Simulation summary

LaNiGe (space group P63/mmc), (11-20) surface, 6.2 Å film | DFT (LDA) | work function: 3.60 eV
Co3NiSi8 (space group P4/mmm) | r²SCAN+SOC | density of states within about 0.4 eV of the Fermi level: 0.262 states/eV per atom
VPt2Pd (space group P4/mmm), neutral palladium vacancy (Vac_Pd), 32-atom supercell | HSE03 | density of states within about 0.4 eV of the Fermi level: 0.571 states/eV per atom | spin polarisation near the Fermi level: 37.25 % | net spin moment of the cell: 12.07 μB | largest spin moment on one atom: 2.040 μB
Sr3Au2Ge2, (001)-cut slab, approximately 14 Å thick, indexed in the ordered unit cell, with Ca on the outermost Sr sites | OFR2 | work function: 3.36 eV
CaCu2GaGe (space group Imm2) | r²SCAN+SOC (remark: doubtful: it includes the strain energy of another functional's geometry) | formation energy: -0.34 eV per atom
NbW2Si6 (space group I4/mmm) | DFT-PBEsol | lowest optical phonon at the zone centre (negative if imaginary): 117.7 cm⁻¹
LiCdInSe3 (space group Cm) | MACE-MPA-0 (machine-learned potential) | shear modulus (Hill average): 14.01 GPa | Young's modulus (Hill average): 36.68 GPa | Poisson's ratio (Hill average): 0.309 | longitudinal speed of sound in a polycrystal: 3.294 km/s | transverse speed of sound in a polycrystal: 1.733 km/s | elastic Debye temperature: 190.1 K
Sr3Ti2SnO9 (space group P-3m1), neutral antisite tin on the titanium sublattice (SnTi), 30-atom supercell | DD-r²SCANH | theoretical widest gap near the Fermi level: 4.984 eV | theoretical gap between filled and empty levels: 4.984 eV
PtNb2S6, sheet | WC | density of states within about 0.4 eV of the Fermi level: 0.172 states/eV per atom
Hf3C2Si (space group P63/mmc), substitutional germanium on the silicon site (GeSi), doped with 25% germanium | DFT (LDA) | density of states within about 0.4 eV of the Fermi level: 0.248 states/eV per atom
Ca4LaSe5(001) slab (space group I4/mmm), 14.8 Å thick film | DFT (r2SCAN) | density of states within about 0.2 eV of the Fermi level: 0.163 states/eV per atom
Bi2SSeI2 (space group Pm), isolated sheet, number of layers: 3 | r²SCAN+D3(BJ) (remark: doubtful) | ionization energy: 6.04 eV